Task: estimate the transition-state theory on HSE06-D3(BJ)//r2SCAN+rVV10 result for ethanol adsorbed on amorphous WO₃ with 4.1 × 10¹⁴ OH/cm² (model of W native oxide) (at a gas pressure of 10 Pa, in a 1.46 nm² simulation cell) (remark: not checked against measurements; one patch of a glass that a learned potential made).
Answer: log10(equilibrium coverage) of the molecularly adsorbed species at 250 °C, as a fraction of sites and with reactions neglected -6.1

Q: What does DFT (r2SCAN) give for Be on Hf's site in monoclinic HfO2 [P21/c] (net spin 0 μB at charge 0 and 1 μB at charge -1, in a metastable form at charge -1) (remark: it has rearranged away from the named sites; the same atoms are lower as another defect; one charge is never the lowest (negative U))?
A: The configuration-coordinate difference ΔQ between the q = 0 and q = -1 equilibrium geometries is 5.97 amu^½ Å and the max. atomic displacement, 0/-1 is 0.90 Å.

Q: What does ωB97M-V//ωB97X-D3(BJ) give for the gas-phase dissociative electron attachment e⁻ + Ru(EtCp)2 → Ru(EtCp) + EtCp⁻ (remark: not checked against measurements)?
A: The thermodynamic threshold (T = 0 K) is 4.25 eV.

Task: estimate the LAK on r2SCAN geometries result for an In atom (neighbours O at 2.02, 2.11, 2.11 and 2.19 Å; nearest metal Ga at 3.07 Å; 2.5 Å from the defect) at an O vacancy (charge +2; the missing O was bonded to 3 In; nearest metals In at 2.3 Å, In at 2.5 Å, In at 2.6 Å, In at 2.6 Å and Ga at 3.5 Å) in a-In-Ga-O (cation ratio In:Ga = 3:1) (remark: such values missed their lab check, which had only other elements; a learned potential made the glass).
Answer: nuclear quadrupole interaction constant C_Q(¹¹⁵In) 236 MHz and EFG tensor asymmetry 0.77

Q: What does r2SCAN on HSE06 geometries give for a Ge substitutional neighboring a Zn substitutional in Si-I (charge +1, spin 3/2, about C3v symmetry, nucleus: Si with 3 Si at 2.34 Å and 1 Zn at 2.44 Å, 2.44 Å from the atom with the most spin, mean of 3 alike) (remark: the ground state is unsure; probably depends on the cell's size; sensitive to the k-mesh; the isotropic part lacks core polarization)?
A: The isotropic HFCC of ²⁹Si is -19.4 MHz and the anisotropic HF interaction constant b for ²⁹Si (defined by A∥ = a + 2b) is -7.99 MHz.

Q: What does ωB97M-V/SMD//B3LYP-D4 give for transition state 1 of the Ge(SiH₃)(OH)₂-SiH₃ + H₂F₃⁻ reaction in water (Ge–Si scission, cluster model of SiGe) (3 further explicit waters, etchant at 1 mol/L, direct path with no adduct; at this point: Ge-F forms, Ge-Si breaks and H transfer)?
A: The Wiberg index of the scissile Ge–Si bond to the leaving group is 0.08, the IAO net charge q(Ge) of the central atom is 1.33 e, the IAO charge on the leaving Si is -0.28 e and the forming-bond Ge–F Wiberg index is 0.56.

Task: estimate the transition-state theory on ωB97M-V//r2SCAN+rVV10 result for the reaction O-H* + Hf(NMe2)4 → O-Hf(NMe2)3* + HNMe2 (Hf(NMe2)4 = tetrakis(dimethylamido)hafnium) at a full inhibitor layer of methanesulfonic acid (bound by MeSO3H + OH* → CH3SO3* + H2O; 3.4 per nm²), less one molecule per cell, on non-crystalline SiO₂ with 4.1 surface OH groups per square nanometer (at a gas pressure of 10 Pa, in a 1.45 nm² simulation cell) (remark: not checked against measurements; one patch of a glass that a learned potential made; the slab has a lower form; with estimated vibrations).
Answer: log10 k_des (k_des in s⁻¹) for the gaseous product at 250 °C 12.8

Task: estimate the DFT (PBEsol) result for the band of the bend of CH bonded to two C and Hf (the 5th highest in wavenumber of 5 such; 3 modes per cell) at the reacting site after the step N-H* + HfCp(NMe2)3 → N-Hf(C5H5)(NMe2)2* + HNMe2 on β-Si₃N₄(0001) with surface densities of 6.0 nm⁻² for NH₂ and 6.0 nm⁻² for NH (slab model with a cell area of 1.5 nm²) (remark: not checked against measurements; the product may have lower forms; rough, from few k-points).
Answer: integrated IR absorption intensity per cell, summed over both in-plane polarisations 160 km/mol

Task: estimate the ωB97X-D3(BJ) result for gaseous RuCl3Br⁺ (doublet, cation of: bromotrichlororuthenium).
Answer: E_ZPE 0.140 eV, lowest vibrational frequency in the harmonic approximation 41 cm-1 and highest vibrational frequency in the harmonic approximation 510 cm-1

Q: What does RPBE give for a Pt substitutional in fcc Au (remark: the same calculation in PBEsol missed its lab check)?
A: The defect relaxation volume is -3.1 Å³, the dE_f/dε for biaxial strain in the (111) plane, tension positive is 14 meV/% and the slope of defect formation energy vs. axial tensile strain, uniaxial stress in the [100] direction is 2 meV/%.

Task: estimate the harmonic transition-state theory on rev-vdW-DF2 result for the reaction of adsorbed Al(CH₃)₂ClI with adsorbed Cu to form adsorbed Al(CH₃)ClI and adsorbed Cu(CH₃) on the Al-terminated (001) surface of θ-phase CuAl₂ (remark: this method missed its lab check on barriers; the path may rise further; a lower minimum than the products' lies just after the saddle; only an estimate, as no saddle converged).
Answer: log10 of the reverse rate constant in s⁻¹ at 300 °C, per site at unit coverages 6.1

Task: estimate the r2SCAN on r2SCAN+rVV10 geometries result for a free-standing (010) slab of polar orthorhombic (Pca21) Hf₀.₅Zr₀.₅O₂ with 4 cation layers (polar axis along c, alternating Hf and Zr planes, 2 H₂O adsorbed per 27 Å² surface cell on each side) (remark: not checked against measurements).
Answer: energy measured from the monoclinic (P21/c) bulk and a reservoir of free H₂O at 0 K -3.3 meV per cation and energy of the parent bulk crystal relative to the bulk monoclinic (P21/c) phase 54.6 meV per cation